Calculated properties

Calculations on orthorhombic magnesium aluminate (MgAl$_2$O$_4$) (Imma) with HSE06 yield a magnetic moment of 0.00 Bohr magnetons per atom.
With r2SCAN, we obtain for trigonal Zn$_8$Te$_2$Se$_5$S (P3m1) a magnetic moment of 0.00 Bohr magnetons per atom.
With r2SCAN, we obtain for triclinic Ca$_8$Mn$_{15}$CoP$_{16}$ (P1) a magnetic moment of 0.05 Bohr magnetons per atom.
With r²SCAN+rVV10, we obtain for tetragonal Cu$_7$Ga$_8$Se$_{16}$ (P-4) a magnetic moment of 0.00 Bohr magnetons per atom.
With r2SCAN, we obtain for monoclinic NiZn$_2$ (C2/m) a magnetic moment of 0.00 Bohr magnetons per atom.
Calculations on cubic Y$_2$RuCu (Fm-3m) with r2SCAN yield a magnetic moment of 0.00 Bohr magnetons per atom.
Calculations on orthorhombic Ca$_2$ZnAl (Pmc2$_1$) with r2SCAN yield a magnetic moment of 0.00 Bohr magnetons per atom.
Calculations on trigonal FeSi$_{16}$C$_{15}$ (P3m1) with r2SCAN yield a magnetic moment of 0.00 Bohr magnetons per atom.
Calculations on orthorhombic BaV$_{10}$O$_{15}$ (Cmce) with r²SCAN+U (remark: the magnetic order is undecided) yield a magnetic moment of 0.00 Bohr magnetons per atom.
With r2SCAN, we obtain for orthorhombic Pt$_4$Ge (Cmmm) a magnetic moment of 0.00 Bohr magnetons per atom.
Calculations on triclinic Li$_2$Mo$_3$Se$_3$S (P1) with r²SCAN+rVV10 yield a magnetic moment of 0.00 Bohr magnetons per atom.
Calculations on cubic Ac$_2$MgSiO$_6$ (Fm-3m) with r2SCAN yield a magnetic moment of 0.00 Bohr magnetons per atom.
Calculations on PdAl3 (P63/mmc) with PBEsol yield a magnetic moment of 0.00 Bohr magnetons per atom.
Calculations on Na3SbTe3 (P213) with r²SCAN+rVV10 yield a magnetic moment of 0.00 Bohr magnetons per atom.
With r²SCAN+rVV10, we obtain for trigonal Cs$_2$Ag$_7$Cd$_8$ (P-3) a magnetic moment of 0.00 Bohr magnetons per atom.
Calculations on orthorhombic Cu$_2$NS$_4$ (Pca2$_1$) with r²SCAN+rVV10 yield a magnetic moment of 0.00 Bohr magnetons per atom.
With HSE06, we obtain for cubic La$_7$YAl$_8$O$_{24}$ (Pm-3m) a magnetic moment of 0.00 Bohr magnetons per atom.
Calculations on Na22Ge4S9 (P1) with r2SCAN yield a magnetic moment of 0.00 Bohr magnetons per atom.
With r²SCAN+rVV10, we obtain for hexagonal Ca$_3$Zr$_2$Bi$_3$ (P6$_3$/mcm) a magnetic moment of 0.00 Bohr magnetons per atom.
Calculations on trigonal Sn$_3$(SO$_4$)$_2$(SeO$_4$)$_4$ (P-3) with r²SCAN+rVV10 yield a magnetic moment of 0.00 Bohr magnetons per atom.
With r2SCAN, we obtain for tetragonal ZrIr$_2$Zn (P4/mmm) a magnetic moment of 0.00 Bohr magnetons per atom.
With r2SCAN, we obtain for WNi6Sn (Pmmn) a magnetic moment of 0.00 Bohr magnetons per atom.
Calculations on Cs3Cu3P2 (R-3m) with r2SCAN yield a magnetic moment of 0.00 Bohr magnetons per atom.
With r2SCAN, we obtain for monoclinic La$_2$PdGa (P2$_1$/m) a magnetic moment of 0.00 Bohr magnetons per atom.